DFT results

| Formula | Symmetry | System | Theory | Specific surface energy [J/m2] |
|---|---|---|---|---|
| Se3 Sn2 Sr1(101) | Immm, No. 71 | terminated by a half-occupied layer of SrSe, with SnSe beneath | r2SCAN+rVV10 | 0.5 |